Computed values

Co3NiRu4 (space group Im-3m), lattice parameters set to Co3NiMn4 values by DFT-HSE06 (remark: doubtful) -> lowest optical phonon at the zone centre (negative if imaginary) 70.61 cm⁻¹